Within r²SCAN+D4, PtS (space group P42/m) is found to have a holes' least distance to the next band, among the states near their edge of 0.00 eV, a hole mass in the lightest direction of 0.69 mₑ, a hole mass in the heaviest direction of 6.20 mₑ, a holes' distance to the next band at their edge of 0.00 eV and a limited density-of-states mass of the electrons of 0.72 mₑ.
PaNSe (space group P4/nmm, no. 129) (temperature: 300) was studied in Boltzmann equation in PET-MAD, on a structure that the potential relaxed and DFT didn't, where its share of the lattice thermal conductivity that is tunnelling between modes at 300 K by the Boltzmann equation in a learned potential equals 1 %, its share of the heat-carrying phonons' scattering that is by four-phonon collisions at 300 K by the Boltzmann equation in a learned potential equals 11 % and its free path beyond which half of the heat is carried at 300 K by the Boltzmann equation in a learned potential equals 18.8 nm.
Within r²SCAN, LiMgPdAl (space group R3̄m, no. 166) is found to have a net magnetic moment of 0.00 μB per atom.
PbFCl-type CaHCl (space group P4/nmm, no. 129) was studied in r²SCAN+rVV10, where its change of the mean refractive index with pressure equals 10.40 10⁻³ per GPa, its largest stress-optic coefficient equals 3.5 per TPa and its largest acousto-optic figure of merit for longitudinal sound equals 7.17 10⁻¹⁵ s³/kg.
ScSI (space group Pmmn, no. 59) was studied in vdW-DF-cx, where its density equals 3.92 g/cm³ and its energy above competing phases equals -7 meV/atom.
Within r²SCAN, V₃MoP₄ (space group P6̄m2, no. 187) is found to have a formation energy of -0.83 eV per atom.
Li₂CN₂ (space group I4/mmm, no. 139) was studied in HSE06+D3, where its theoretical least direct gap equals 4.94 eV, its density equals 1.59 g/cm³ and its energy above competing phases equals -270 meV/atom. Measurements on Li2CN2 (I4/mmm) find a density of 1.51 g/cm³ (tetragonal).
Within r²SCAN, LiAl₃ (space group I4/mmm, no. 139) is found to have a density of 2.28 g/cm³, an energy above competing phases of 23 meV/atom, a cohesive energy of 3.16 eV/atom and a states at Fermi level of 0.33 per eV per atom.
Within r²SCAN, of the electrons alone, at long wavelengths, Si₅B₂O₁₃ (space group P1, no. 1) is found to have a birefringence of 0.036 and a refractive index of 1.501.
Within r²SCAN+rVV10, TiO(OH)₂ (space group Imm2, no. 44) is found to have a volume of 8.7 Å³ per atom.
12R-PbI₂ (space group R3̄m, no. 166) was studied in r²SCAN, where its electronic permittivity by r2SCAN equals 5.60. Experiment gives PbI2 (2H, P-3m1) an electronic permittivity of 5.9 (along c).
U₂Hf (space group P6/mmm, no. 191) was studied in LDA, where its depth of absorption at 30.4 nm by TDDFT equals 8.8 nm, its depth of absorption at 58.4 nm by TDDFT equals 8.2 nm, its reflectance at 30.4 nm by TDDFT equals 3.42 % and its reflectance at 58.4 nm by TDDFT equals 10.0 %.